{"formula": "gas-phase ion-pair formation e⁻ + Zn(OEt)2 → Zn(OEt)⁻ + OEt⁺ (rearranged) + e⁻", "xc": "B2GP-PLYP-D3(BJ)//ωB97X-D3(BJ)", "remark": "not checked against measurements", "thermochemical threshold energy at 0 K [eV]": 8.21}
{"formula": "gas-phase electron-impact dissociative ionization Si3Cl8 + e⁻ → Cl⁺ + SiCl3SiCl2SiCl2 + 2e⁻", "case": "parent molecule: octachlorotrisilane", "xc": "r²SCAN-D4//ωB97X-D3(BJ)", "remark": "not checked against measurements", "thermochemical threshold energy at 0 K [eV]": 17.47}
{"formula": "gas-phase dissociative ionization e⁻ + AsMe2(NCO) → AsMe2⁺ + NCO + 2 e⁻", "xc": "ωB97M-V//ωB97X-D3(BJ)", "remark": "not checked against measurements", "thermochemical threshold energy at 0 K [eV]": 11.25}
{"formula": "gas-phase dissociative ionization e⁻ + isoprene → CH3C(CH2)CCH2 + H⁺ + 2 e⁻", "case": "parent molecule: 2-methyl-1,3-butadiene", "xc": "PBE0-D3(BJ)//ωB97X-D3(BJ)", "thermochemical threshold energy at 0 K [eV]": 17.71}
{"formula": "gas-phase DEA reaction IrCl3Br + e⁻ → IrCl3 + Br⁻", "xc": "r²SCAN-D4//ωB97X-D3(BJ)", "remark": "not checked against measurements; a ground state's spin is unsure", "thermochemical threshold energy at 0 K [eV]": -1.18}
{"formula": "gas-phase negative-ion formation process NbBr + e⁻ → Br⁻ + Nb", "xc": "ωB97M-V//ωB97X-D3(BJ)", "remark": "not checked against measurements", "thermochemical threshold energy at 0 K [eV]": 0.60}
{"formula": "dissociative attachment of a free electron to RuHF3 (gas phase, products RuF3⁻ and H)", "xc": "ωB97M-V//ωB97X-D3(BJ)", "remark": "not checked against measurements; a ground state's spin is unsure", "thermochemical threshold energy at 0 K [eV]": -0.68}
{"formula": "gas-phase dissociative electron attachment e⁻ + Cu(acac)(NH3) → Cu(NH3) + acac⁻", "case": "acac: acetylacetonato", "xc": "B2GP-PLYP-D3(BJ)//ωB97X-D3(BJ)", "remark": "not checked against measurements", "thermochemical threshold energy at 0 K [eV]": 1.43}
{"formula": "the gas-phase dissociative electron attachment e⁻ + BMeBr → BBr⁻ + CH3", "xc": "PBE0-D3(BJ)//ωB97X-D3(BJ)", "remark": "not checked against measurements", "thermochemical threshold energy at 0 K [eV]": 2.74}
{"formula": "the gas-phase dissociative electron attachment e⁻ + MoCl5(NMe3) → MoCl4(NMe3)⁻ + Cl", "xc": "r²SCAN-D4//ωB97X-D3(BJ)", "remark": "not checked against measurements", "thermochemical threshold energy at 0 K [eV]": -0.43}
{"formula": "gas-phase dissociative ionization e⁻ + SiF3(OSiMe3) → SiF3 + OSiMe3⁺ (rearranged) + 2 e⁻", "xc": "r²SCAN-D4//ωB97X-D3(BJ)", "remark": "not checked against measurements", "thermochemical threshold energy at 0 K [eV]": 12.10}
{"formula": "Br⁻ + BBr(SH)⁺ ion-pair channel of gas-phase BBr2(SH) under electron impact", "xc": "CCSD(T)//ωB97X-D3(BJ)", "remark": "not checked against measurements", "thermochemical threshold energy at 0 K [eV]": 8.04}